Calculated properties

We ran r²SCAN on Co7NiGe4 [C2/m] (remark: doubtful: it includes the strain energy of another functional's geometry) and found that its ΔE<sub>f</sub> is 0.00 eV/atom.